First-principles data

When orthorhombic tin ditelluride in No. 61 is calculated with r²SCAN+rVV10, the interband ε2 (3 eV) is 16 and the interband ε2 (5 eV) is 7.9. When orthorhombic Nb₄ZnC₂ in No. 63 is calculated with DFT-r2SCAN, the interband ε2 (0.5 eV) is 61, the interband ε2 (0.75 eV) is 51, the interband ε2 (1 eV) is 33, the interband ε2 (1.25 eV) is 26, the interband ε2 (1.5 eV) is 24 and the interband ε2 (2 eV) is 21. When orthorhombic LaYGaSi in No. 38 is calculated with DFT-r2SCAN, the interband ε2 (3 eV) is 15 and the interband ε2 (5 eV) is 8.0. When orthorhombic La₂HfZrPt₂ in No. 72 is calculated with DFT-r2SCAN, the interband ε2 (3 eV) is 10 and the interband ε2 (5 eV) is 11. When tetragonal PdAg₄Au₅ in No. 123 is calculated with DFT-r2SCAN, the interband ε2 (3 eV) is 7.3 and the interband ε2 (5 eV) is 4.6. When tetragonal Ca₄RhP in No. 123 is calculated with DFT-r2SCAN, the interband ε2 (3 eV) is 6.6 and the interband ε2 (5 eV) is 4.5. When rhombohedral YNiCu₂ in No. 160 is calculated with DFT-r2SCAN, the interband ε2 (0.5 eV) is 81, the interband ε2 (0.75 eV) is 54, the interband ε2 (1 eV) is 28, the interband ε2 (1.25 eV) is 18, the interband ε2 (1.5 eV) is 19 and the interband ε2 (2 eV) is 17. When orthorhombic Ca₂Rh₂ZnAl in No. 72 is calculated with DFT-r2SCAN, the interband ε2 (0.5 eV) is 32, the interband ε2 (0.75 eV) is 53, the interband ε2 (1 eV) is 52, the interband ε2 (1.25 eV) is 31, the interband ε2 (1.5 eV) is 21 and the interband ε2 (2 eV) is 14. We ran DFT-r2SCAN on monoclinic GaSn₂ in No. 12 and found that its interband ε2 (0.5 eV) is 104, its interband ε2 (0.75 eV) is 67, its interband ε2 (1 eV) is 53, its interband ε2 (1.25 eV) is 44, its interband ε2 (1.5 eV) is 37 and its interband ε2 (2 eV) is 30. When hexagonal RhZnIn₂ in No. 194 is calculated with DFT-r2SCAN, the interband ε2 (0.5 eV) is 12, the interband ε2 (0.75 eV) is 26, the interband ε2 (1 eV) is 18, the interband ε2 (1.25 eV) is 15, the interband ε2 (1.5 eV) is 13 and the interband ε2 (2 eV) is 18. When tetragonal Ca₄Au₅In in No. 123 is calculated with DFT-r2SCAN, the interband ε2 (3 eV) is 6.0 and the interband ε2 (5 eV) is 5.4. When tetragonal ScGa in No. 141 is calculated with DFT-r2SCAN, the interband ε2 (0.5 eV) is 44, the interband ε2 (0.75 eV) is 24, the interband ε2 (1 eV) is 24, the interband ε2 (1.25 eV) is 31, the interband ε2 (1.5 eV) is 25 and the interband ε2 (2 eV) is 14. We ran r²SCAN+rVV10 on In4Sn3Bi2 in C2/m and found that its interband ε2 (0.5 eV) is 184, its interband ε2 (0.75 eV) is 121, its interband ε2 (1 eV) is 82, its interband ε2 (1.25 eV) is 60, its interband ε2 (1.5 eV) is 43 and its interband ε2 (2 eV) is 24. When Zr2Ti5Co2Pd in P4/mbm is calculated with DFT-r2SCAN, the interband ε2 (0.5 eV) is 92, the interband ε2 (0.75 eV) is 59, the interband ε2 (1 eV) is 41, the interband ε2 (1.25 eV) is 32, the interband ε2 (1.5 eV) is 28 and the interband ε2 (2 eV) is 24. When tetragonal ThNi₂Sn₂ in No. 129 is calculated with DFT-r2SCAN, the interband ε2 (0.5 eV) is 47, the interband ε2 (0.75 eV) is 30, the interband ε2 (1 eV) is 22, the interband ε2 (1.25 eV) is 20, the interband ε2 (1.5 eV) is 20 and the interband ε2 (2 eV) is 15. When rhombohedral Mg₅Ag₅Zn₂ in No. 166 is calculated with DFT-r2SCAN, the interband ε2 (0.5 eV) is 114, the interband ε2 (0.75 eV) is 62, the interband ε2 (1 eV) is 37, the interband ε2 (1.25 eV) is 18, the interband ε2 (1.5 eV) is 9.3 and the interband ε2 (2 eV) is 10. When Sr2AgIn5 in Cmcm is calculated with DFT-r2SCAN, the interband ε2 (3 eV) is 14 and the interband ε2 (5 eV) is 3.0. When orthorhombic La₂PdPtSn₄ in No. 38 is calculated with DFT-r2SCAN, the interband ε2 (3 eV) is 13 and the interband ε2 (5 eV) is 8.4. When orthorhombic Ti₄Ru₃Rh in No. 47 is calculated with DFT-r2SCAN, the interband ε2 (3 eV) is 29 and the interband ε2 (5 eV) is 15. When triclinic Ta₄Nb₂Mo in No. 2 is calculated with DFT-r2SCAN, the interband ε2 (0.5 eV) is 107, the interband ε2 (0.75 eV) is 37, the interband ε2 (1 eV) is 17, the interband ε2 (1.25 eV) is 13, the interband ε2 (1.5 eV) is 13 and the interband ε2 (2 eV) is 17. We ran DFT-r2SCAN on orthorhombic CaMg₅In₆ in No. 71 and found that its interband ε2 (3 eV) is 8.6 and its interband ε2 (5 eV) is 2.0. We ran DFT-r2SCAN on hexagonal Zr₆GeP₂ in No. 189 and found that its interband ε2 (3 eV) is 8.6 and its interband ε2 (5 eV) is 8.8. We ran DFT-r2SCAN on tetragonal BaLaPt₂ in No. 123 and found that its interband ε2 (3 eV) is 14 and its interband ε2 (5 eV) is 9.5. We ran DFT-r2SCAN on cubic Zr₂Ru₆B in No. 225 and found that its interband ε2 (0.5 eV) is 139, its interband ε2 (0.75 eV) is 72, its interband ε2 (1 eV) is 40, its interband ε2 (1.25 eV) is 34, its interband ε2 (1.5 eV) is 25 and its interband ε2 (2 eV) is 23. When rhombohedral La₂Co in No. 166 is calculated with DFT-r2SCAN, the interband ε2 (3 eV) is 15 and the interband ε2 (5 eV) is 3.4. We ran DFT-r2SCAN on tetragonal Sc₄HfAl₅ in No. 123 and found that its interband ε2 (0.5 eV) is 44, its interband ε2 (0.75 eV) is 30, its interband ε2 (1 eV) is 31, its interband ε2 (1.25 eV) is 21, its interband ε2 (1.5 eV) is 20 and its interband ε2 (2 eV) is 17. When monoclinic Zr₅N₂ in No. 15 is calculated with DFT-r2SCAN, the interband ε2 (0.5 eV) is 57, the interband ε2 (0.75 eV) is 46, the interband ε2 (1 eV) is 38, the interband ε2 (1.25 eV) is 31, the interband ε2 (1.5 eV) is 21 and the interband ε2 (2 eV) is 17. When cubic Li₂PtIn in No. 216 is calculated with DFT-r2SCAN, the interband ε2 (3 eV) is 5.3 and the interband ε2 (5 eV) is 6.3. We ran DFT-r2SCAN on Ba2Pd4CuGa3 in P-4m2 and found that its interband ε2 (3 eV) is 8.4 and its interband ε2 (5 eV) is 4.4. We ran DFT-r2SCAN on tetragonal HfCoBC in No. 129 and found that its interband ε2 (3 eV) is 12 and its interband ε2 (5 eV) is 9.5. We ran r²SCAN+rVV10 on tetragonal USbTe in No. 129 and found that its interband ε2 (3 eV) is 10 and its interband ε2 (5 eV) is 11. When cubic Ag₃In₈Ga in No. 221 is calculated with DFT-r2SCAN, the interband ε2 (0.5 eV) is 129, the interband ε2 (0.75 eV) is 52, the interband ε2 (1 eV) is 45, the interband ε2 (1.25 eV) is 58, the interband ε2 (1.5 eV) is 49 and the interband ε2 (2 eV) is 18.